compound  space group  method  remark  energy of mixing from Li2SiS3 and Li2SnS3 in the Cc structure [meV/atom]
Li4SnSiS6  P1  B3LYP  doubtful: it includes the strain energy of another functional's geometry  3.267